First-principles data

DFT-PBE run on Sn2Si3C4Ge(11-20) surface [P3m1], film thickness 3.4 Å finished: electron affinity χ = 3.8 eV
PET-OMAD-S (machine-learned potential) run on Y2Al3In3N8 [Cmm2] finished: bulk modulus K = 145 GPa
LDA+SOC run on SnWTe4 [P-6m2], Sb substituting for Te (next to 3 W), 25% Sb finished: DOS within ~0.4 eV of E_F = 0.704 states/eV per atom
PBE+D3 run on Cd2SSe [Pm], P atom occupying a Se lattice site (PSe) (site 2 of 4), 1-in-8 replacement (remark: doubtful: it includes the strain energy of another functional's geometry) finished: substitution energy E_sub = 2.1 eV
DFT-r2SCAN run on Nb4VSe8 [P63/mmc], neutral V-on-Nb antisite (site 2 of 2), 26-atom cell finished: DOS within ~0.4 eV of E_F = 0.337 states/eV per atom, spin polarization P close to the Fermi level = 2.66 %, net magnetic moment of the simulation cell (spin only) = 4.574 Bohr magnetons, maximum local spin moment = 1.787 Bohr magnetons
DFT-PBE run on Ge2Si5 [C2/m], neutral vacancy on the Ge sublattice (VGe) (next to 1 Ge and 3 Si), Si-rich environment, 42 atoms per supercell finished: formation energy = 3.3 eV
DFT-PBEsol run on tetragonal hafnium oxide(100) surface, film thickness 8.9 Å finished: electron affinity χ = 1.9 eV [expt.: HfO2 (phase not stated): electron affinity = 2.7 eV]
PBE0@PBE run on zinc diphosphide, slab model of the (001) surface, about 14 Å thick, with arsenic in place of the outermost phosphorus finished: electron affinity χ = 2.8 eV
WC run on CsKAgBiI5Br [Imm2] (remark: doubtful: it includes the strain energy of another functional's geometry) finished: E_form = -1.0 eV/atom
r2SCAN+SOC run on ZrWC2(11-20) surface [P-6m2], film thickness 4.6 Å finished: DOS within ~0.2 eV of E_F = 0.678 states/eV per atom
DFT-PBEsol run on hcp lead(0001) surface, film thickness 8.8 Å finished: vacuum work function = 4.2 eV [expt.: Pb (Fm-3m): work function = 4 eV (approximate value)]
LAK run on InGa3GeO8 [P1], neutral O vacancy (site 2 of 8), 26-atom cell finished: calculated widest gap in the density of states around E_F = 2.712 eV, calculated energy gap between occupied and unoccupied states = 2.712 eV
DFT-PBE run on SrSnMoO6 [P312], neutral Sn interstitial, 27-atom cell, from the pure elements (remark: doubtful: it includes the strain energy of another functional's geometry) finished: formation energy = 1.9 eV
rev-vdW-DF2 run on Pt2SSe3 [Pm] finished: a-axis lattice constant = 4.968 Å, lattice parameter b = 3.733 Å, c = 6.465 Å, mass per unit volume = 9.130 g/cm3, mean distance to the closest neighbouring atom = 2.478 Å, conventional-cell β = 90.23 deg
PET-MAD-S 1.6 (machine-learned potential) run on Al7Mo [Pm-3], neutral C interstitial defect (C_{i}), 32-atom simulation cell, with respect to the elemental phases finished: formation energy = 1.3 eV
rev-vdW-DF2 run on WMoSe3Te [Pmn21], 2D slab, thickness 1 layer (remark: doubtful) finished: IP = 5.5 eV
DFT-PBE run on orthorhombic tungsten monoboride(001) surface, film thickness 9.3 Å finished: surface energy σ = 3.5 J/m^2
WC run on cadmium metastannate [C2/m], neutral vacancy on the Sn sublattice (VSn), 30-site supercell finished: net magnetic moment of the simulation cell (spin only) = 4 Bohr magnetons, maximum local spin moment = 0.865 Bohr magnetons
SCAN run on Sr2TiSnO6 [I4/m], (100) surface, 11.2 Å film (remark: doubtful: it includes the strain energy of another functional's geometry) finished: surface energy σ = 1.3 J/m^2
PBE+D3 run on Bi3SbSe3Te3 [Cm] finished: m_e* = 0.13 m_0
SevenNet-0 (machine-learned potential) run on LaBiScAlO6 [I-4] finished: atomic volume = 12 Å3/atom
DFT-PBEsol run on HfZr5N6 [P-6m2] finished: DOS within ~0.4 eV of E_F = 0.266 states/eV per atom
DFT-PBE run on Ga2Al2As3Sb [R3m], neutral vacancy on the Al sublattice (VAl) (next to 1 As and 3 Sb), 32-site supercell (remark: doubtful) finished: net magnetic moment of the simulation cell (spin only) = 0.175 Bohr magnetons, maximum local spin moment = 0.029 Bohr magnetons
PET-OMat-S+D3(BJ) (machine-learned potential) run on Cs2Ca2BrCl5 [I4/mmm] (remark: doubtful: the cell and its end members may not have kept one structure) finished: mixing energy relative to CsCaBr3 and CsCaCl3 in the Pm-3m structure = 2.081 meV atom⁻¹
PET-OMat-S (machine-learned potential) run on Hf2SnSiO8 [I-4m2], neutral Hf vacancy (4-fold site), 48-atom cell, from the pure elements finished: formation energy = 16.4 eV
HSE06@PBE run on InAlGaSe2S, 2D slab (remark: doubtful) finished: electron affinity χ = 3.5 eV
MACE-MPA-0+D3(BJ) (machine-learned potential) run on HfSnO4 [P21/m] finished: E_form = -2.8 eV/atom
DFT-PBEsol run on rock-salt NbC [Fm-3m], neutral C vacancy, 32-atom cell, Nb-rich finished: formation energy = -1.1 eV
DFT (LDA) run on Si7Ge [P-43m], neutral vacancy on the Si sublattice (VSi) (next to 4 Si), Ge-rich environment, 32 atoms per supercell (remark: doubtful: it includes the strain energy of another functional's geometry) finished: formation energy = 3.7 eV
DFT-r2SCAN run on Na14Mn2O9 [P-3], neutral vacancy on the O sublattice (VO) (site 2 of 3), 25-site supercell finished: maximum displacement of a host atom from its unrelaxed position = 0.176 Å
DFT-PBE run on moncheite (platinum ditelluride), neutral Te on the Pt site (TePt), 27-site supercell finished: DOS within ~0.4 eV of E_F = 0.405 states/eV per atom
DFT-PBEsol run on Si3C2Ge [P3m1], As atom occupying a Ge lattice site (AsGe), 1-in-4 replacement finished: a-axis lattice constant = 3.297 Å, c = 8.854 Å, average of the 3 shortest interatomic distances from the doping site = 2.070 Å, volume change per atom = 0.728 %